compound, symmetry, theory, remark, alloy formation enthalpy from the Pmm2 parent compounds GaIn3As4 and GaIn3Sb4 [meV atom⁻¹]
GaIn3Sb2As2, #25, PBEsol0, doubtful: it includes the strain energy of another functional's geometry, 19.71